Computed values

Formula & Space group & Theory & Result \\
\hline
rhombohedral K4 La3 Pu1 Te8 & R-3m, No. 166 & r2SCAN+rVV10 & NN Pu–Te separation 3.18 Å; NN La–Te separation 3.23 Å; NN K–Te separation 3.50 Å \\
orthorhombic Ca1 Ga1 In1 Sn1 & Pmmm, No. 47 & r²SCAN & ε2 at 3 eV excluding the intraband (Drude) term 7.3; ε2 at 5 eV excluding the intraband (Drude) term 4.6 \\